First-principles data

Ru(CH2CHCHCH2)(PhEt) adsorbed on Ru(0001) (PhEt: ethylbenzene) was studied in rev-vdW-DF2, where its shortest bond from adsorbate Ru to surface Ru equals 2.48 angstrom, its shortest C-Ru distance (adsorbate C, surface Ru) equals 2.17 angstrom, its largest Ru-C bond length inside the adsorbate equals 2.44 angstrom, its d_max(C-C) within the adsorbate equals 1.52 angstrom, its intra-adsorbate Ru–H bond length equals 1.89 angstrom and its intra-adsorbate C–H bond length equals 1.16 angstrom.
Within RPBE, a single nickel adatom at a close-packed step of Mo(110) (remark: the same calculation in r2SCAN+rVV10 missed its lab check on barriers; the saddle is unconfirmed) is found to have an E_a for step descent by hopping (initial state at the upper step edge) of 0.696 eV and an additional step-edge barrier for hopping down, taken as descent saddle energy minus terrace saddle energy of 0.450 eV.